Calculated properties

bixbyite In2O3 [Ia-3], Nb on In's site, charge +2, on the In site with 6 O at 2.13 to 2.23 Å, atom: In with 6 O at 2.15 to 2.32 Å, 3.4 Å from the defect by HSE06 ΔSCF on r2SCAN geometries (remark: such values missed their lab check, which had only other elements) → In 3d BE shift referenced to the same crystallographic site in the pristine host 0.85 eV, In 3d core-level shift with respect to the site-averaged pristine bulk value 0.81 eV
clean (2 × 1) Si(001) surface, band of the antisymmetric deformation of GeH3 bonded to Ge (2 modes per cell) at the reacting site after the step GeH4(g) → GeH3* + H* (at neighbouring atoms of two dimers in one row (bare Ge and bare Ge)), 2.4 nm² supercell by PBEsol (remark: the product may have lower forms) → intensity-weighted harmonic frequency ΣI_iω_i/ΣI_i 841 cm-1
breakdown of CNH already adsorbed on rhodium (111) into NH* and adsorbed C by rev-vdW-DF2 → C-N separation at the saddle point for the dissociating bond 1.82 Å, imaginary frequency of the transition state (magnitude, rigid slab) 354 cm-1, q_ads(TS), net Bader charge -0.71 e, zero-point energy correction to the forward activation energy -0.01 eV
near-interface N vacancy in Si4O5N2/Si(001), 1.7 Å into the amorphous Si4O5N2 from interface 1, site bonded to 3 Si, EF at the VBM of Si, vs. N2 molecules by HSE06 (remark: one site in one model; not checked against measurements) → formation energy of the defect with charge q = +1 3.57 eV
gas-phase dissociative ionization e⁻ + Rh(Me-amd)(cod) → Rh(cod)⁺ + Me-amd + 2 e⁻, Me-amd: N,N'-dimethylacetamidinato, cod: 1,5-cyclooctadiene by r2SCAN-D4//ωB97X-D3(BJ) (remark: not checked against measurements) → reaction threshold energy from thermochemistry at 0 K 9.72 eV
amorphous InGaZnO4 (cooled at 270 K/ps), O atom (neighbours Ga at 1.82 Å (which has 4 O), In at 2.10 Å (5 O), In at 2.25 Å (6 O); 2.72 Å from the defect) at interstitial H (charge -1; as H on metal; nearest metals In at 1.8 Å, In at 1.9 Å, In at 2.6 Å, Zn at 3.2 Å and In at 3.6 Å) by r2SCAN ΔSCF (remark: not checked against measurements; a learned potential made the glass; usually not the lowest form at this charge; without the cell's charged background, about 0.2 eV higher per unit of positive charge) → oxygen 1s core-level binding energy minus its mean value in the film without defects -0.02 eV
the gas-phase dissociative electron attachment e⁻ + CHF=CF → C2F2 + H⁻, parent molecule: 1,2-difluorovinyl radical by B2GP-PLYP-D3(BJ)//ωB97X-D3(BJ) (remark: not checked against measurements) → reaction threshold energy from thermochemistry at 0 K 2.12 eV
neutral K atom interacting with a neutral Y atom in vacuum, lowest state identified, atoms colliding head-on, vs. initial relative kinetic energy by scalar-relativistic CCSD(T) (remark: not checked against measurements) → internuclear separation at closest approach for E = 1000 eV 0.554 Å
adsorbed Mo cluster of 4 atoms on alpha-cristobalite SiO2 (101) having 4.9 NH2 sites per nm², no chemical reaction with the support by PBEsol (remark: the same calculation in r2SCAN+rVV10 missed its lab check; may include a change of the surface itself; the surface is metastable, as it has a lower form) → energy of the heaped or upright form less the flat-lying form -1.01 eV
wurtzite BeO [P63mc], Ge on Be's site, neutral, 1e20 defects/cm³, averaged over directions by r2SCAN + T-matrix and Boltzmann transport (remark: this method missed its lab check) → phonon thermal conductivity at 200 K 133 W m-1 K-1, phonon thermal conductivity at 400 K 105 W m-1 K-1, phonon thermal conductivity at 600 K 80.0 W m-1 K-1
hydroxyl-covered (0001) plane of α-phase Al2O3 with 15.3 × 10¹⁴ bridging OH groups per cm², ordered monolayer of the aminosilane C16H21NSi (O-H* + R-SiMe2(NMe2) → O-SiMe2R* + HNMe2, R = biphenyl-4-yl), 3.41 molecules/nm², 2 per cell by rev-vdW-DF2 (remark: not checked against measurements; includes a rearrangement of the surface) → grafting energy per molecule from the vapour onto the ungrafted surface (favourable when negative) 0.17 eV, area-normalised energy of reaction between the uncoated substrate and the vapour (negative when exothermic) 0.6 eV/nm²
C40 TaSi2 [P6222], averaged over orientations, single crystal with fully diffuse surfaces by r2SCAN + a Boltzmann size-effect model (remark: not checked against measurements; its bulk resistivity comes from a calculation that missed its lab check) → resistivity of a 5 nm wide square wire at 295 K 73.6 μΩ·cm, resistivity of a 10 nm wide square wire at 295 K 52.6 μΩ·cm, resistivity of a 20 nm wide square wire at 295 K 41.9 μΩ·cm, resistivity of a 50 nm wide square wire at 295 K 35.6 μΩ·cm